Calculations on an O atom (bonded to 2 In and 1 Ga; 3.10 Å from the defect) at an O vacancy (charge 0; the missing O was bonded to 2 In and 2 Ga; nearest metals In at 1.9 Å, Ga at 1.9 Å, Ga at 2.4 Å, In at 2.4 Å and In at 3.6 Å) in amorphous In-Ga-Zn-O (In:Ga:Zn = 2:3:1) with HSE06 on r2SCAN geometries (remark: such values missed their lab check; a learned potential made the glass) yield a ¹⁷O QCC (C_Q) of 5.44 MHz.
Calculations on a lithium-on-zinc substitution in ZnInGaO$_{4}$ (indium gallium zinc oxide) (R3m, no. 160) (ordered model, q = -1, n$_{def}$ = 1×10²⁰ cm⁻³, T = 300 K, BTE-RTA without phonon-carrier scattering) with PBEsol (partly with r2SCAN force constants) + T-matrix and Boltzmann transport (remark: the same calculation in r2SCAN missed its lab check on dopants that give free carriers; the defect's scattering is probably a little low; the real, disordered material conducts heat much less well) yield a phonon mean free path at 50% cumulative thermal conductivity of 200 nm.
Calculations on a surface Si atom (bonded to 4 Ni and Si, and to I of the adsorbate; level with the adsorbate-free surface's top heavy atom) beside intact adsorbed SiI4 on clean NiSi(010) (Pnma setting, b the shortest axis) (adsorbate coverage of 0.89 per nm²) with r2SCAN ΔSCF on r2SCAN+rVV10 geometries (remark: its lab check passed, but had no case like this; the thin slab distorts; the surface is metastable, as it has a lower form; partly dissociated, with a bond stretched by over 18%; at best metastable, as a reacted form is lower) yield an E$_{B}$(Si 2p3/2) (E$_{F}$ = 0, calibrated to one experimental line) of 99.74 eV, a Si 2p3/2 core-level shift with respect to the substrate line of 0.17 eV, a Si 2p3/2 CLS in the initial-state approximation, relative to the substrate peak of 0.24 eV and a final-state relaxation term in BE(Si 2p3/2) − BE(substrate Si 2p3/2) of -0.07 eV.
Calculations on a silicon interstitial in zinc blende silicon carbide (net spin moment: 1 μB for charge +1, 0 μB for charge 0) with HISS (remark: one charge is never the lowest (negative U); such values missed their lab check) yield a PL FWHM (0 K, electron capture, initial charge +1) of 0.36 eV and a photoluminescence linewidth at 0 K for recombination of a valence-band hole with the defect in charge state 0 of 0.40 eV.
Calculations on interstitial tungsten in hafnon (hafnium orthosilicate) with DD-RSH-CAM (remark: a lower state may be missing; spin-orbit coupling matters here, and is left out; less sure for a partly filled d or f shell; a charge may not be stable; this method missed its lab check) yield a (5+/4+) thermodynamic transition level above the valence band edge of 3.60 eV, a (5+/4+) thermodynamic transition level below the conduction band edge of 5.29 eV, a (4+/3+) thermodynamic transition level above the valence band edge of 3.64 eV and a (4+/3+) thermodynamic transition level below the conduction band edge of 5.26 eV.
Calculations on amorphous Ti$_{72}$W$_{18}$N$_{10}$ (a-Ti$_{72}$W$_{18}$N$_{10}$) (melted and then quenched) with LDA on PBEsol geometries (remark: a learned potential made the glass) yield an electronic DOS N(ε$_{F}$) per atom of 1.1 states/(eV atom).
Calculations on bulkward diffusion of N at C54-phase TiSi$_{2}$(131) (Si/Ti termination) (axes a < b < c, 1.4 N atoms/nm², from its most stable site up to 2.15 Å deep to that 2.15 to 4.3 Å deep) with BEEF-vdW on rescaled rev-vdW-DF2 geometries (remark: not checked against measurements; not the effective barrier, as the route passes a lower minimum that would trap the atom) yield an energy of the saddle point relative to the starting site, without zero-point energy of 1.40 eV.
With BEEF-vdW + harmonic transition-state theory on rescaled rev-vdW-DF2 geometries and vibrations, we obtain for inward diffusion of F at the Al-terminated NiAl(100) surface (the most weakly bound atom of an adsorbed layer of 4.5 F atoms/nm² (3 per cell), with the others left on the surface, from its most stable site on the surface to that up to 2.15 Å deep) (remark: not checked against measurements; metastable, as a structure with another adatom moved lies lower; the saddle leads to a state with another adatom moved) a log10 k (k in s⁻¹) at 200 °C of -35.6, a log10 k (k in s⁻¹) at 300 °C of -27.2 and a log10 k (k in s⁻¹) at 400 °C of -21.2.
With DFT-r2SCAN, we obtain for a Ga atom (with a share of the trapped electrons; neighbours O at 1.86, 1.87 and 1.91 Å; nearest metal Ga at 2.40 Å; 2.39 Å from the defect) at interstitial H (charge -1; as a hydroxyl; nearest metals Ga at 2.3 Å, Ga at 2.4 Å, Ga at 2.4 Å, Zn at 2.7 Å and Ga at 3.1 Å) in amorphous Ga-Zn-O with Ga:Zn = 5:1 (remark: not checked against measurements; a learned potential made the glass; metals trap two of the electrons; includes a lasting rearrangement of the glass; without the cell's charged background, about 0.2 eV higher per unit of positive charge; with the core hole its sign may differ) a Ga 1s XPS binding energy shift (initial-state approximation) referenced to the mean of all Ga sites in the defect-free film of -0.46 eV and a Ga 1s binding energy shift in the initial-state approximation, relative to the same atom without the defect of -0.18 eV.
With DFT-PBEsol, we obtain for the band of the Zn-C stretch of CH2 bonded to C and Zn (mixed with the bend of OH bonded to Hf and Si; one mode per cell) at the reacting site after the step Hf-O-H* + ZnEt2 → Hf-O-ZnEt* + C2H6 (earlier: HfCl4 binds at O-H and loses Cl as HCl, then H2O replaces the grafted group's Cl with OH, releasing HCl (three times)) on hydroxylated α-cristobalite SiO$_{2}$(101) (single silanols, 4.9 OH/nm²) (1.6 nm² supercell) (remark: another conformer than in r2SCAN+rVV10; the product may have lower forms) a mean bond length ⟨r⟩ of the stretching bonds of 1.912 Å.
Calculations on polar Pca2₁ Hf$_{0.5}$Zr$_{0.5}$O$_{2}$ with cation-site Sc and anion-site F fractions of 3.12% and 1.56% respectively (stress-free, one Zr$_{16}$Hf$_{15}$ScO$_{63}$F SQS, homogeneous ferroelectric reversal along the tetragonal-mediated path) with HSE06 on r2SCAN+rVV10 geometries yield a calculated electronic band gap (at the transition state) of 6.0 eV.
Calculations on a nitrogen–vacancy defect pair (N$_{O}$–V$_{In}$) in bixbyite indium sesquioxide (charge 0, spin 1, on the In site with 6 O at a mean 2.19 Å, about C1 symmetry, nucleus: In with 5 O at 2.10 to 2.20 Å and 1 N at 2.54 Å, 2.54 Å from the atom with the most spin) with r2SCAN on HSE06 geometries yield an e²Qq/h of ¹¹⁵In of 258 MHz and a site spin magnetisation (Voronoi-cell integration) of 0.028 electrons.
Calculations on e + HfCl$_{4}$(PH$_{3}$) → PH$_{3}$ + HfCl$_{4}$+ + 2e (dissociative ionization, gas phase) with CCSD(T)//ωB97X-D3(BJ) (remark: not checked against measurements) yield a 0 K thermochemical threshold energy of 11.90 eV.
With harmonic transition-state theory on optB88-vdW//rev-vdW-DF2, we obtain for the reaction Rh(MeCp)(chd)* → Rh(cyclo[CH2CHCHCHCHCH])(MeCp)* + H* on Rh(100) (chd: 1,3-cyclohexadiene) (remark: the same calculation in rev-vdW-DF2 missed its lab check on barriers; an adsorbed state has a lower form, perhaps behind a barrier; a lower path, on which other bonds change too, may exist) a lg(k$_{fwd}$/s⁻¹) at 200 °C of 4.4, a lg(k$_{fwd}$/s⁻¹) at 300 °C of 5.8 and a lg(k$_{fwd}$/s⁻¹) at 400 °C of 6.8.
Calculations on the gas–solid reaction CoH(PF$_{3}$)$_{4}$(g) + 4 SiH$_{3}$Cl(g) → CoSi$_{2}$(s) + 4 PF$_{3}$(g) + 2 SiCl$_{2}$(g) + 13/2 H$_{2}$(g), written per CoH(PF$_{3}$)$_{4}$ molecule with RPBE//rev-vdW-DF2 (remark: this method missed its lab check, putting depositions too far uphill) yield a reaction energy (electronic) of 2.74 eV, a thermodynamic driving force as ΔG of reaction at 200 °C, each gas at 1 bar of -2.60 eV, a thermodynamic driving force as ΔG of reaction at 300 °C, each gas at 1 bar of -3.59 eV and a thermodynamic driving force as ΔG of reaction at 400 °C, each gas at 1 bar of -4.58 eV.
Calculations on a chromium-on-boron substitution in cubic boron arsenide (F-43m, no. 216) (net spin moment: 3 μB for charge 0, 4 μB for charge -1) with HISS (remark: from an extrapolated curve; such barriers missed their lab check, and real ones can be far lower) yield a classical e⁻ capture barrier (CCD curve crossing, q$_{initial}$ = 0) of 1.19 eV and a height of the crossing point above the initial-state minimum in the configuration coordinate diagram, hole capture at q = -1 of 1.93 eV.